Calculations on GaN(0001), with three F for every four top Ga atoms, after replacing 1.9 N per nm² by 3 F each (1.05 nm² cell) with rev-vdW-DF2//r2SCAN+rVV10 (remark: the polar slab has an unscreened field) yield a ΔE_vac vs. the unmodified surface (referenced to the potential deep in the slab) of -0.20 eV. With r2SCAN+rVV10, we obtain for a gain peak (mostly the antisymmetric deformation of CH3 bonded to N; the highest in wavenumber of 3 such) in the infrared difference spectrum (after less before, reacting groups only, field normal to the surface, 20 cm-1 line width) of the step Hf(NMe2)4 → Hf(NMe2)3* + NMe2* on p(2×2)-O on Ru(0001) at a quarter monolayer in hcp hollows (1.0 nm² cell) (remark: not checked against measurements; the product may have lower forms) an integrated absorption intensity A gained per cell, as for one IR line of equal height of 5.8 km/mol. With HSE06 on r2SCAN geometries, we obtain for an In atom (with a share of the trapped electrons; neighbours O at 2.11, 2.21, 2.23 and 2.24 Å; nearest metal In at 2.81 Å; 2.28 Å from the defect) at an O vacancy holding one H (charge -1; as H on metal; the missing O was bonded to 4 In; nearest metals In at 2.0 Å, In at 2.3 Å, In at 2.3 Å, In at 2.3 Å and In at 3.6 Å) in non-crystalline In-Ga oxide of metal composition In:Ga = 3:1 (remark: such values missed their lab check, which had only other elements; a learned potential made the glass; it may ionize in a larger cell; metals trap two of the electrons, and in HSE06 such forms are almost never as stable as charge +1; the sign means little, as η is near 1) a ¹¹⁵In quadrupolar coupling constant C_Q of -326 MHz and an asymmetry parameter of the nuclear quadrupole interaction of 0.87. Calculations on the band of the Ge-Si stretch of Si bonded to three C and Ge (mixed with the motion of the slab's own bonds; one mode per cell) at the reacting site after the step SiMe3(NMe2) → SiMe3* + NMe2* on clean p(2×2)-reconstructed Ge(100) surface with asymmetric dimers (1.3 nm² cell) with r2SCAN+rVV10 (remark: not checked against measurements; the product may have lower forms) yield an out-of-plane IR intensity per cell of 1.7 km/mol. With RPBE-D3//r2SCAN+rVV10, we obtain for CHF3 adsorbed on the clean p(2×2) Si0.5Ge0.5(100) surface with buckled dimers (coverage 0.82 per nm², intact) (remark: the same calculation in r2SCAN+rVV10 missed its lab check; one random arrangement of the alloy) an adsorbate binding energy Eb (more negative = stronger binding) of -0.15 eV. With r2SCAN-D4/SMD//B3LYP-D4, we obtain for the aqueous cleavage of the Sn-O bond of Sn(OH)2F-OSn(OH)3 (a cluster model of SnO2) by OH⁻ (3 further explicit waters, etchant at 1 mol/L, hydrolysis) (remark: this method missed its lab check; the metal has fewer neighbors than in many solids, so may react far more easily than its film; the metal may hold too few waters; ωB97M-V's barriers on metals are below measured ones; forms with a further bridge, which can be much lower, were left out) a Gibbs free energy barrier at 25 °C (largest rise from the reactants or any preceding minimum) of 48.0 kJ/mol and a log₁₀(k_TST/s⁻¹) per bond (25 °C, [etchant] = 1 M) of 4.4. Calculations on an ordered monolayer of the alkyne C8H6 (R-C≡CH → RCC* + ½ H2, R = phenyl) on bare (110)-oriented tantalum surface (4.35 molecules per nm², 2 per cell) with rev-vdW-DF2 (remark: not checked against measurements) yield a reaction energy per molecule relative to the uncoated surface and gas-phase molecules (negative = favorable) of -4.23 eV, a SAM formation energy per area vs the unfunctionalized surface and gas-phase precursor (favorable when negative) of -18.4 eV/nm² and a substrate work function before coating of 4.98 eV. Calculations on the reaction cyclo[C(CH2CH3)CH2CH2CHCH]* → EtCpH* + H* on Al-terminated NiAl(100) (EtCpH: 1-ethylcyclopentadiene) with RPBE//rev-vdW-DF2 (remark: not checked against measurements) yield a reaction energy with each species adsorbed separately of -0.38 eV. With ωB97M-V/SMD//B3LYP-D4, we obtain for the first transition state in the aqueous cleavage of the Sn-O bond of Sn(CH3)(OH)2-OSn(OH)2CH3 (a cluster model of a tin-oxo resist) by oxalic acid (3 further explicit waters, etchant at 1 mol/L, a path on which the metal first binds the new group; at this point: Sn-O forms) a Wiberg bond index of the Sn–O bond to the leaving group of 0.44, a central Sn atomic charge (IAO) of 1.84 e, an IAO partial charge of the leaving oxygen atom of -0.82 e and a Sn-O Wiberg bond order (forming bond) of 0.17. With HSE06, we obtain for Bi replacing Se in MgZnSe2 (P-4m2) (an ordered alloy, with the pure elements as reservoirs) (remark: not checked against measurements) a formation energy ΔEf with the Fermi level at the center of the bandgap of 3.68 eV, a most stable charge state with the Fermi level at midgap of 0.00 e, a defect formation energy of the +3 charge state for EF at the valence band edge of 1.74 eV, a defect formation energy of the +1 charge state for EF at the valence band edge of 2.60 eV, a defect formation energy of the 0 charge state for EF at the valence band edge of 3.68 eV and a defect formation energy of the -1 charge state for EF at the valence band edge of 5.46 eV. With LAK on r2SCAN geometries, we obtain for an O atom (bonded to 4 Zn; to 3 Zn without the defect; 2.79 Å from the defect) at interstitial H (charge -1; as H on metal; nearest metals Zn at 1.6 Å, Zn at 1.7 Å, Ga at 3.3 Å, Zn at 3.4 Å and Zn at 3.5 Å) in non-crystalline Ga-Zn oxide of metal composition Ga:Zn = 1:5 (remark: such values missed their lab check; a learned potential made the glass; usually not the lowest form at this charge; includes a lasting rearrangement of the glass) a ¹⁷O quadrupole coupling constant (C_Q) of 1.34 MHz. With r2SCAN, we obtain for B substituting for Si at the Σ5 (210)[001] symmetric tilt grain boundary in diamond-cubic Si (substituting for Si on the boundary plane, charge 0, one solute atom per 0.99 nm²) (remark: not checked against measurements; a carrier is delocalized, so it depends on the cell's size) an impurity segregation energy with respect to the substitutional position in bulk Si (negative = attractive) of 0.13 eV. With r2SCAN, we obtain for a Zn atom (bonded to 4 O; 2.70 Å from the defect) at interstitial H (charge +1; as a hydroxyl; nearest metals Zn at 2.2 Å, Zn at 2.5 Å, Ga at 2.7 Å, Zn at 2.7 Å and Ga at 2.8 Å) in non-crystalline Ga-Zn oxide of metal composition Ga:Zn = 1:1 (remark: such values missed their lab check; a learned potential made the glass; includes a lasting rearrangement of the glass) a ⁶⁷Zn NQCC (C_Q) of -16.2 MHz and an asymmetry parameter of the nuclear quadrupole interaction of 0.14. With HSE06, we obtain for Na on Al's site in wurtzite AlN (P63mc) (charge -1, spin 1/2, about Cs symmetry, nucleus: N with 3 Al at 1.88 to 1.91 Å and 1 Na at 2.22 Å, with the most spin) a ¹⁴N isotropic hyperfine coupling constant of 20.9 MHz, an axial part b of the ¹⁴N hyperfine interaction (A∥ = a_iso + 2b) of 36.1 MHz, a ¹⁴N nuclear quadrupole coupling constant of 5.32 MHz, a nuclear quadrupole coupling asymmetry η of 0.02, an atomic spin population (Voronoi partitioning) of 0.766 electrons and a PAW-sphere s spin population of the atom of 0.017 electrons. With HSE06 ΔSCF on r2SCAN+rVV10 geometries, we obtain for a Cl atom (bonded to H, and to Hf of the surface; donating an H bond to F) of intact adsorbed HCl on am-HfO2 with a surface F concentration of 6.7 at./nm² (coverage 0.84 per nm²) (remark: its lab check passed, but had no case like this; one small patch, and a learned potential made the glass; the surface is metastable, as it has a lower form; at best metastable, as a reacted form is lower) a binding energy Eb of the chlorine 2p3/2 level with respect to the vacuum level of the surface without adsorbates (calibrated to one measured line) of 207.01 eV. Calculations on the etch step (*O)3Si(OH) + HF(g) + H2O(g) → (*O)3SiF + H2O(g) + H2O(g) (HF replacing OH, with H2O as the proton's relay) on α-quartz SiO2 (10-10) slab, vicinal silanol coverage 7.6 nm⁻² (1.31 nm² cell) with HSE06-D3(BJ)//r2SCAN+rVV10 yield a calculated initial thin-slab band gap including surface states of 7.54 eV, an E_HOMO − E_vac of the slab before reaction of -9.41 eV, an E_LUMO (slab, before reaction, vs. vacuum) of -1.87 eV, a calculated thin-slab E_gap incl. surface states after reaction and desorption of any volatile product of 7.42 eV, a slab HOMO energy vs. vacuum after reaction, with any gas-phase product removed of -9.28 eV and a lowest unoccupied orbital energy ε_LUMO of the slab relative to E_vac (post-step, any volatile product removed) of -1.86 eV. With r2SCAN-D4//ωB97X-D3(BJ), we obtain for the gas-phase protolysis NbCp(CO)4 + N2H4 → Nb(NH2NH)(CO)4 + CpH (remark: the same calculation in ωB97M-V missed its lab check on activation energies; the saddle lies below the separated products) an enthalpy of the singlet transition state relative to the separated reactants at 298 K of 95.7 kJ/mol. Calculations on an O atom (bonded to C, and to Co of the surface; one of 2 alike) of intact adsorbed CoCp(CO)2 on bare (0001)-oriented cobalt surface (coverage 1.19 per nm²) with r2SCAN ΔSCF on r2SCAN+rVV10 geometries (remark: its lab check passed, but had no case like this) yield an O 1s binding energy (referenced to the Fermi level, calibrated to one measured line) of 530.77 eV. With r2SCAN, we obtain for a near-interface Hf-O bond (regular, non-defective) in the HfO2/GaN(0001) stack (1.4 Å into the amorphous HfO2 from interface 1, the Ga face, (0001), of GaN against HfO2, total charge 0, reaction: among the atoms of Hf-O + H2, a step that breaks H-H and forms O-H, Hf-H and Hf-H) (remark: one path at one site in one model; not checked against measurements) a ΔE_rxn of -0.02 eV. With ωB97M-V//ωB97X-D3(BJ), we obtain for the insertion channel of the gas-phase SiF2 + CuI reaction leading to Cu(SiF2I) (remark: this method missed its lab check on transition metals' reaction enthalpies; a species has a lower, rearranged form) a 298 K reaction enthalpy of -102.0 kJ/mol, a ΔrG(100 °C, 1 bar) of -46.8 kJ/mol, a ΔrG(200 °C, 1 bar) of -31.7 kJ/mol, a ΔrG(300 °C, 1 bar) of -16.8 kJ/mol and a ΔrG(400 °C, 1 bar) of -2.0 kJ/mol. With r2SCAN+rVV10, we obtain for wurtzite GaN with Ca on 12.5% of the cation sites and Sn on 12.5% of the cation sites (stress-free, one quasi-random Ga36Ca6Sn6N48 cell, uniform polarization reversal through the layered hexagonal structure) (remark: this method missed its lab check; real films switch at far lower fields) an ideal coercive field from the steepest point of the switching energy profile, forward of 31.7 MV/cm and an intrinsic switching field from the maximum slope of the energy path, backward of 31.1 MV/cm. With PBEsol on HSE06 geometries, we obtain for a pair made of S replacing C and vanadium replacing Si in 4H-SiC (P63mc) (4H polytype, charge +1, spin 1, on the quasi-cubic site of C and the quasi-cubic site of Si, about C3v symmetry, nucleus: S with 3 Si at 2.18 Å and 1 V at 2.31 Å, part of the defect, 2.31 Å from the atom with the most spin) a ³³S quadrupolar coupling constant CQ of 6.01 MHz and an atomic spin population (Voronoi partitioning) of 0.058 electrons. Calculations on the reaction RuCp2* + H* → Ru(Cp)* + CpH* on Al-terminated RuAl(100) precovered with 16.1 H per nm² (1.61 nm² cell) with harmonic transition-state theory on rev-vdW-DF2 (remark: this method missed its lab check on clean surfaces' barriers; the layer rearranges into a higher form than its reference, and a lower one may exist; DFT didn't follow the whole path; may be too fast, as any rise to the separated fragments isn't counted) yield a log₁₀(k1/s⁻¹), forward step, per site with θ = 1 for each adsorbed reactant, T = 200 °C of -3.1, a log₁₀(k1/s⁻¹), forward step, per site with θ = 1 for each adsorbed reactant, T = 300 °C of -0.4 and a log₁₀(k1/s⁻¹), forward step, per site with θ = 1 for each adsorbed reactant, T = 400 °C of 1.5. With RPBE//rev-vdW-DF2, we obtain for the breakup of surface-bound CH3OH into adsorbed CH3 and OH fragments on the (111) face of rhodium already carrying 3.0 PF3 per square nanometer (1.01 nm² cell) an activation energy from the adsorbed reactant of 1.94 eV, an activation energy of the reverse reaction from the separately adsorbed products of 1.61 eV, an ETS relative to the gas-phase reactant of 1.92 eV and a TS energy shift, covered minus clean surface, gas-referenced of -0.05 eV. With RPBE, we obtain for diffusion of the interstitial C along the (101)[010] symmetric tilt grain boundary in θ-CuAl2 (remark: not checked against measurements; a lower structure of the clean boundary exists) an activation energy for migration along [010] of 1.85 eV, an activation energy for migration along [-101] of 1.85 eV, a lowest-direction migration energy relative to bulk of 1.08 eV and a migration barrier in the easiest direction minus the bulk's, plus the segregation energy of 0.46 eV. With PBEsol, we obtain for orthorhombic antipolar ZrO2 (space group No. 61, Pbca) containing gallium on 12.5% of its cation sites and charge-balancing oxygen vacancies on 3.12% of its O sites (clamped to the polar phase's (001) plane at +2% biaxial strain, in its own lowest orientation, one quasi-random Zr28Ga4O62 cell) (remark: not checked against measurements) a shortest pseudocubic lattice parameter of 4.910 Å, an intermediate edge length of the pseudocubic cell of 5.137 Å and a length of the longest pseudocubic cell edge of 5.354 Å. Calculations on a free-standing 1.13 nm thick (10-11) film of NbSi2 (P6222) (29 atomic layers, both faces Si-terminated and cut 0.67 Å above the next Si layer, 300 K, current along [11-2-3]) with PBEsol on rescaled r2SCAN geometries (remark: not checked against measurements; partly reconstructed from the ideal cut) yield a width-normalised ballistic conductance for a chemical potential shift of -0.2 eV of 3.08 G₀/nm, a width-normalised ballistic conductance for a chemical potential shift of -0.1 eV of 3.21 G₀/nm, a width-normalised ballistic conductance for a chemical potential shift of +0.1 eV of 3.92 G₀/nm and a width-normalised ballistic conductance for a chemical potential shift of +0.2 eV of 3.35 G₀/nm. Calculations on Bi replacing Zr in baddeleyite (ZrO2) (net spin 0 μB at charge +1 and 1 μB at charge 0) with DD-r2SCAN (remark: one charge is never the lowest (negative U); such barriers missed their lab check, and real ones can be far lower) yield a Marcus barrier for electron capture in charge state +1 of 1.26 eV. With r2SCAN, we obtain for S replacing O in HfZrO4 (Pc) (on the O site with 1 Hf + 2 Zr neighbours at a mean 2.11 Å, net spin 0 μB at charge 0 and 1 μB at charge -1, in a metastable form at charge 0) (remark: the host also self-traps holes; such energies were too low in their lab check) a vertical luminescence energy for valence-band hole capture, initial defect charge -1 of 3.87 eV. With HSE06, we obtain for Bi replacing B in c-BAs (net spin 0 μB at charge +2 and 1 μB at charge +1) (remark: such energies were too low in their lab check) a vertical emission energy for radiative capture of an electron by the defect in charge state +2 of 1.11 eV, a vertical photoionization energy for electron emission from charge state +1 of 1.28 eV, a vertical luminescence energy for valence-band hole capture, initial defect charge +1 of 0.55 eV and a vertical optical transition energy for hole ionization at q = +2 of 0.71 eV. Calculations on solid Re(C6H5O)(CO)3 (C6H5O has SMILES [O-]C=C1C=CC=C1) (molecular crystal, space group P21/c, 4 formula units per primitive cell) with rev-vdW-DF2 yield a mass density of 2.663 g/cm3, a unique-axis cell parameter of 11.527 Å and a frequency of the lowest optical mode at the Γ point of 26 cm-1. Calculations on Ar trapped at a vacancy of Ir in IrO2 (P42/mnm) (Ar next to 6 O) with r2SCAN (remark: not checked against measurements) yield a vacancy trapping energy of interstitial argon neglecting zero-point energy (positive when trapping is favorable) of 4.51 eV and an Eb of interstitial Ar to the vacancy (with ZPE, Eb > 0 for attraction) of 4.53 eV.